First-principles data

(2×2) phase of fcc-site O on Ir(111) at 1/4 ML coverage, N atom (bonded to 2 C and Sn; one of 2 alike) of intact adsorbed Sn(NMe2)4, adsorption density 0.98 nm⁻² / r2SCAN ΔSCF on r2SCAN+rVV10 geometries (remark: not checked against measurements; partly dissociated, with a bond stretched by over 18%) / core-level N 1s binding-energy shift (relative to N bonded to 2 C and Sn in gaseous Sn(NMe2)4, after adding the adsorbate-free surface's work function): -0.43 eV / initial-state part of the N 1s shift (relative to N bonded to 2 C and Sn in gaseous Sn(NMe2)4, after adding the adsorbate-free surface's work function): 1.28 eV / final-state (screening) part of the N 1s shift (relative to N bonded to 2 C and Sn in gaseous Sn(NMe2)4, after adding the adsorbate-free surface's work function): -1.71 eV
a Si dangling bond (backed by three O) near the interface of SiO2 on Si(001) (model 2), 2.6 Å into the amorphous SiO2 from interface 1, total charge 0, reaction: Si-H + HCl → Si-Cl + H2 / r2SCAN + harmonic transition-state theory (remark: one path at one site in one model; only H's modes are counted; no tunnelling; not checked against measurements) / kinetic isotope effect on the forward rate, hydrogen over deuterium (at 125 °C): 2.1 / kinetic isotope effect on the forward rate, hydrogen over deuterium (at 400 °C): 1.8 / kinetic isotope effect on the reverse rate, hydrogen over deuterium (at 125 °C): 1.6 / kinetic isotope effect on the reverse rate, hydrogen over deuterium (at 400 °C): 1.8
*CH$_{3}$NC(CH$_{3}$)NCH → *CH$_{3}$NC(CH$_{3}$)NC + *H over Cu(111) / harmonic transition-state theory on rev-vdW-DF2 (remark: this method missed its lab check on barriers) / log10 of the forward rate constant in s⁻¹ (200 °C): 5.0 / log10 of the forward rate constant in s⁻¹ (300 °C): 6.5 / log10 of the forward rate constant in s⁻¹ (400 °C): 7.6 / log10 of the backward rate constant in s⁻¹ (300 °C, per site at unit coverages): 6.7
GaN(0001), with three F for every four top Ga atoms, top Ga atom (originally bonded to 3 N and 3 F) carrying 1 acac (the surface has 1 F fewer), 1.40 nm² cell / r2SCAN+rVV10 (remark: the polar slab has an unscreened field) / Bader charge of the Ga atom: 1.83 e / total Bader charge of the ligands: -0.56 e / outward displacement of the Ga atom: -0.01 Å / length of the Ga atom's shortest bond to the surface: 1.95 Å / number of the Ga atom's remaining bonds to the surface: 3
H/Si(100)-(2×1) (1 ML, one H per dimer atom), O atom (in O2S; bonded to S, and to Si of the surface) of reacted SO2 (inserted into a surface Si-Si bond), adsorption density 0.85 nm⁻² / HSE06 ΔSCF on r2SCAN+rVV10 geometries (remark: not checked against measurements; other products may be lower) / core-level O 1s binding-energy shift (relative to O bonded to S in gaseous SO2): -3.62 eV
the aqueous cleavage of the Ta-O bond of TaO(OH)2-OTaO(OH)2 (a cluster model of Ta2O5) by acid hydrolysis with H3O⁺, 1 further explicit water, etchant at 1 mol/L, hydrolysis / PBE0-D3(BJ)/SMD//B3LYP-D4 (remark: this method missed its lab check; in ωB97M-V/SMD it lies below a neighboring minimum, so is no barrier from that side; includes the metal's uptake of water; the metal may hold too few waters; with so few waters the separated reactants lie too high, so the etchant seems too reactive; forms with a further bridge, which can be much lower, were left out) / Gibbs energy of the transition state relative to the separated reactants (Ta-O breaks, 25 °C): 4.2 kJ/mol
180° domain wall on the (010) plane of Pca2_1 HfO$_{2}$, Pbca-type wall configuration (polar layers in register, tetragonal pattern reversed) at a biaxial strain of -3% across the polar axis / HSE06 on r2SCAN+rVV10 geometries (remark: not checked against measurements) / wall energy: -80.1 mJ/m² / barrier for the whole wall to move one step (with oxygen crossing the cation plane): 228.2 mJ/m²
gaseous LaHEt2⁺, doublet, rearranged, cation of: diethylhydridolanthanum / ωB97X-D3(BJ) / Hirshfeld charge on the La atom: 0.95 e / Hirshfeld spin population on the La atom: 0.12
gaseous Ta(O)H(OiPr)2⁻, doublet, anion of: hydridodiisopropoxooxotantalum / ωB97X-D3(BJ) (remark: the ion is at best metastable) / Hirshfeld spin population on the lone O on the central Ta: 0.01 / Hirshfeld spin population on the lone H on the central Ta: 0.04 / lowest Hirshfeld spin population on one isopropoxo ligand: 0.06 / highest Hirshfeld spin population on one isopropoxo ligand: 0.08
ZnTe, $\mathrm{Mg_{i}}$ center / HSE (remark: the guest may have taken a host atom's site) / distance from the Mg atom to its nearest neighbour, Zn (charge 0): 2.68 Å
gas-phase ion-pair formation e⁻ + Rh(CO)(CNMe) → Rh(CNMe)⁻ + CO⁺ + e⁻, CNMe: methyl isocyanide / CCSD(T)//ωB97X-D3(BJ) (remark: not checked against measurements) / thermochemical threshold energy at 0 K: 14.76 eV
an isolated pair of neutral Cr and Ru atoms, lowest electronic state found / scalar-relativistic r2SCAN / energy of the next electron configuration found above the lowest (1.2 Å apart): 0.19 eV / energy of the next electron configuration found above the lowest (1.3 Å apart): 0.45 eV / energy of the next electron configuration found above the lowest (1.4 Å apart): 0.77 eV / energy of the next electron configuration found above the lowest (1.5 Å apart): 0.87 eV / energy of the next electron configuration found above the lowest (1.6 Å apart): 0.92 eV / energy of the next electron configuration found above the lowest (1.8 Å apart): 0.41 eV